| Compound | Space group | System | Theory | Atomic volume [Å^3/atom] |
|---|---|---|---|---|
| InB₅AsSb₅ | P3m1 | - | SevenNet-l3i5 (machine-learned potential) | 19.8 |
| Fe11Si | Cmmm | no spin | r2SCAN | 10.2 |
| Sn₂Rh₃CoSc₂ | Fmmm | uniaxial strain ∥ [100]: +3% | PET-OMat-S (machine-learned potential) | 16.6 |
| La6AgAuO12 | C2/m | -1.5% biaxial strain in the (001) plane | PBEsol | 14.9 |
| A15 triniobium aluminide | - | - | MS1 | 17.3 |
| ordered Sn₀.₃₇₅Ge₀.₂₅Si₀.₃₇₅ | P3m1 | under 3 GPa | r2SCAN | 24.8 |
| Bi₂InS₄ | Pbam | - | PBEsol | 23.6 |
| ordered Mo₀.₇₅W₀.₂₅O₃ | Cm | +3% (001) biaxial strain | rev-vdW-DF2 | 13.0 |